DFT results

Task: estimate the DFT-r2SCAN result for MoNbS4 (P-6m2, No. 187).
Answer: density of states N(E) averaged over approximately E_F ± 0.4 eV 0.353 states/eV per atom

Q: What does DFT-r2SCAN give for Li5Al4 (C2/m, No. 12)?
A: The density of states N(E) averaged over approximately E_F ± 0.4 eV is 0.145 states/eV per atom.

Task: estimate the vdW-DF-cx result for GaAlNAs (P3m1, No. 156).
Answer: density of states N(E) averaged over approximately E_F ± 0.4 eV 0.140 states/eV per atom

Task: estimate the DFT-PBE result for Hf replacing W in ordered TaW0.5Mo0.5N2 (P-6m2, No. 187) (1 in 4).
Answer: density of states N(E) averaged over approximately E_F ± 0.4 eV 0.314 states/eV per atom

Task: estimate the r²SCAN+rVV10 result for Zr2AlAsTe2 (P-4m2) (remark: doubtful: it relaxed to a cell whose proportions differ from the given one's by over 8%).
Answer: density of states N(E) averaged over approximately E_F ± 0.4 eV 0.176 states/eV per atom

Q: What does DFT-PBEsol give for a neutral Al vacancy in Mo3Al2C (P4132) (24-atom cell)?
A: The density of states N(E) averaged over approximately E_F ± 0.4 eV is 0.566 states/eV per atom.

Q: What does revPBE give for MoAsP (Cm, No. 8)?
A: The density of states N(E) averaged over approximately E_F ± 0.4 eV is 0.328 states/eV per atom.

Q: What does PBE+rVV10L give for B6N3SbP2 (P31m, No. 157)?
A: The density of states N(E) averaged over approximately E_F ± 0.4 eV is 0.061 states/eV per atom.

Q: What does DFT-PBE give for Fe replacing Nb in NbWS4 (P-6m2, No. 187) (1 in 4) (remark: doubtful)?
A: The density of states N(E) averaged over approximately E_F ± 0.4 eV is 0.146 states/eV per atom.

Task: estimate the DFT-r2SCAN result for B replacing C (site 2 of 4) in ordered Ta1.5Nb0.5C (P2/m, No. 10) (6.25% B).
Answer: density of states N(E) averaged over approximately E_F ± 0.4 eV 0.280 states/eV per atom

Q: What does DFT (LDA) give for Sb replacing Sn (site 2 of 2) in Ag3Au3Sn2 (P-6m2, No. 187) (1 in 6) (remark: doubtful)?
A: The density of states N(E) averaged over approximately E_F ± 0.4 eV is 0.274 states/eV per atom.

Task: estimate the PBE+D3 result for a neutral Te vacancy (next to 2 Lu and 4 Te) in a sheet of LuLaTe6 (32-atom cell) (remark: doubtful).
Answer: density of states N(E) averaged over approximately E_F ± 0.4 eV 0.270 states/eV per atom

Q: What does DFT (LDA) give for Sb replacing Se (site 2 of 3) in MnFe5Se6 (P-3m1, No. 164) (1 in 18)?
A: The density of states N(E) averaged over approximately E_F ± 0.4 eV is 1.061 states/eV per atom, the degree of spin polarisation around E_F is -19.21 % and the maximum local spin moment is 2.877 μ_B.

Task: estimate the DFT-PBEsol result for Ti replacing Hf (15-fold site) in Hf3Co2Si3 (Cmcm, No. 63) (8.33% Ti).
Answer: density of states N(E) averaged over approximately E_F ± 0.4 eV 0.731 states/eV per atom

Task: estimate the DFT (LDA) result for a neutral Se-on-S antisite defect (site 2 of 3) in ordered ZrS1.5Se0.5 (P3m1, No. 156) (24-atom cell).
Answer: density of states N(E) averaged over approximately E_F ± 0.4 eV 0.261 states/eV per atom

Task: estimate the DFT-PBE result for the neutral Mg vacancy in Sr2MgReO6 (Fm-3m, No. 225) (40-atom cell) (remark: doubtful).
Answer: density of states N(E) averaged over approximately E_F ± 0.4 eV 0.215 states/eV per atom, degree of spin polarisation around E_F 34.22 %, total spin magnetic moment of the cell 1.539 μ_B and maximum local spin moment 0.184 μ_B

Q: What does DFT-PBE give for V substituting for Ti in Ti2CGe MAX phase (P63/mmc) (1 in 16)?
A: The density of states N(E) averaged over approximately E_F ± 0.4 eV is 0.449 states/eV per atom.

Q: What does DFT-PBE give for a neutral Ir-on-Al antisite defect (next to 4 Ag and 8 Al) in IrAgCuAl9 (P4mm, No. 99) (24-atom cell)?
A: The density of states N(E) averaged over approximately E_F ± 0.4 eV is 0.343 states/eV per atom.

Q: What does DFT-r2SCAN give for the neutral Ge vacancy in Sc4Co7Ge6 (Im-3m, No. 229) (34-atom cell)?
A: The density of states N(E) averaged over approximately E_F ± 0.4 eV is 0.685 states/eV per atom.

Q: What does DFT-PBE give for Pb3Si5 (Pmm2, No. 25)?
A: The density of states N(E) averaged over approximately E_F ± 0.4 eV is 0.252 states/eV per atom.

Q: What does PW91 give for Bi substituting for In in PtIn2 (Fm-3m) (1 in 16)?
A: The density of states N(E) averaged over approximately E_F ± 0.4 eV is 0.426 states/eV per atom.

Q: What does GFN1-xTB (tight binding) give for I substituting for Se (next to 3 Mo) in TiMoSe4 (P-6m2) (1 in 16) (remark: doubtful: it relaxed to a cell whose proportions differ from the given one's by over 8%)?
A: The density of states N(E) averaged over approximately E_F ± 0.4 eV is 0.437 states/eV per atom.

Task: estimate the DFT-r2SCAN result for Cu4TiP2As2 (P4/mmm, No. 123).
Answer: density of states N(E) averaged over approximately E_F ± 0.4 eV 0.496 states/eV per atom

Q: What does optB86b-vdW give for Ti3CrN4 (Pm-3m, No. 221)?
A: The density of states N(E) averaged over approximately E_F ± 0.4 eV is 0.404 states/eV per atom, the degree of spin polarisation around E_F is -2.55 % and the maximum local spin moment is 2.145 μ_B.